Li6AsBi (P-6m2) by PET-OMat-S (machine-learned potential) -> shear modulus (Hill average) 23.85 GPa, Young's modulus (Hill average) 56.02 GPa, elastic constant C11 69.90 GPa, elastic constant C12 18.23 GPa, elastic constant C13 0.16 GPa, elastic constant C33 81.56 GPa
CaLaRu2Sn2 (P4mm) by MACE-MPA-0 (machine-learned potential) -> shear modulus (Hill average) 29.06 GPa, Young's modulus (Hill average) 74.90 GPa, elastic constant C11 106.2 GPa, elastic constant C12 48.62 GPa, elastic constant C13 36.39 GPa, elastic constant C33 83.19 GPa
K2Au2Se3S (Amm2) by SevenNet-0 (machine-learned potential) -> shear modulus (Hill average) 5.79 GPa, Young's modulus (Hill average) 15.37 GPa, highest zone-centre vibration of the computed cell 253.4 cm⁻¹, energy of mixing from KAuSe2 and KAuS2 in the P4/mbm structure -0.596 meV/atom, Poisson's ratio (Hill average) 0.327, longitudinal speed of sound in a polycrystal 2.031 km/s
In2AlGaB2P6 (P1) by PET-OMat-S (machine-learned potential) -> shear modulus (Hill average) 52.39 GPa, Young's modulus (Hill average) 130.9 GPa, highest zone-centre vibration of the computed cell 682.1 cm⁻¹, energy of mixing from InGaBP3 and InAlBP3 in the Cm structure -0.326 meV/atom, Poisson's ratio (Hill average) 0.250, Vickers hardness (empirical estimate) 7.910 GPa
HgCd3Se2Te2 (Cmm2) by PET-OMat-S (machine-learned potential) -> shear modulus (Hill average) 13.74 GPa, Young's modulus (Hill average) 36.82 GPa, Poisson's ratio (Hill average) 0.340, longitudinal speed of sound in a polycrystal 3.088 km/s, transverse speed of sound in a polycrystal 1.521 km/s, elastic Debye temperature 158.2 K
CsSiSe3 (P-1) by PET-MAD-S 1.6+D3(BJ) (machine-learned potential) -> shear modulus (Hill average) 7.84 GPa, Young's modulus (Hill average) 20.21 GPa, Poisson's ratio (Hill average) 0.289, longitudinal speed of sound in a polycrystal 2.524 km/s, transverse speed of sound in a polycrystal 1.374 km/s, elastic Debye temperature 144.0 K
In2PSb (C2/m) by PET-OMAD-S (machine-learned potential) -> shear modulus (Hill average) 22.78 GPa, Young's modulus (Hill average) 60.76 GPa, Poisson's ratio (Hill average) 0.334, longitudinal speed of sound in a polycrystal 3.700 km/s, transverse speed of sound in a polycrystal 1.849 km/s, elastic Debye temperature 214.6 K
Cs3AuO (Pm-3m) by SevenNet-0 (machine-learned potential) -> shear modulus (Hill average) 6.85 GPa, Young's modulus (Hill average) 17.99 GPa, elastic constant C11 28.14 GPa, elastic constant C12 10.03 GPa, elastic constant C44 5.67 GPa, Poisson's ratio (Hill average) 0.313
In2Au4PBi (I4/mmm) by PBEsol -> shear modulus (Hill average) 13.04 GPa, Young's modulus (Hill average) 37.29 GPa, Poisson's ratio (Hill average) 0.430
HgCd4Se5 (I-4) by PBEsol -> shear modulus (Hill average) 15.22 GPa, Young's modulus (Hill average) 41.58 GPa, elastic constant C11 68.25 GPa, elastic constant C12 41.22 GPa, elastic constant C13 46.14 GPa
Mo2GaC (R3m) by SevenNet-0 (machine-learned potential) -> shear modulus (Hill average) 50.53 GPa, Young's modulus (Hill average) 138.3 GPa, elastic constant C11 250.8 GPa, elastic constant C12 129.3 GPa, elastic constant C13 139.4 GPa, elastic constant C33 263.9 GPa
Pb3SnTe4 (R-3m) by MACE-MPA-0 (machine-learned potential) -> shear modulus (Hill average) 20.30 GPa, Young's modulus (Hill average) 51.65 GPa, elastic constant C11 63.81 GPa, elastic constant C12 20.34 GPa, elastic constant C13 29.51 GPa, elastic constant C33 54.09 GPa
Sc2RhPd (P4/mmm) by MACE-MPA-0 (machine-learned potential) -> shear modulus (Hill average) 41.80 GPa, Young's modulus (Hill average) 112.0 GPa, elastic constant C11 170.6 GPa, elastic constant C12 89.40 GPa, elastic constant C13 93.95 GPa, elastic constant C33 155.6 GPa
Zr4PdAg (Cmmm) by MACE-MPA-0 (machine-learned potential) -> shear modulus (Hill average) 37.73 GPa, Young's modulus (Hill average) 102.2 GPa, Poisson's ratio (Hill average) 0.354, longitudinal speed of sound in a polycrystal 4.651 km/s, transverse speed of sound in a polycrystal 2.209 km/s, elastic Debye temperature 269.3 K
CdHg6Se5Te2 (R3m) by SevenNet-l3i5 (machine-learned potential) -> shear modulus (Hill average) 12.27 GPa, Young's modulus (Hill average) 33.33 GPa, elastic constant C11 60.27 GPa, elastic constant C12 31.48 GPa, elastic constant C13 26.74 GPa, elastic constant C33 61.75 GPa
SrGeTa2O8 (C2/m) by CHGNet 0.3.0 (machine-learned potential) -> shear modulus (Hill average) 16.23 GPa, Young's modulus (Hill average) 43.08 GPa, Poisson's ratio (Hill average) 0.327, longitudinal speed of sound in a polycrystal 3.318 km/s, transverse speed of sound in a polycrystal 1.683 km/s, elastic Debye temperature 224.3 K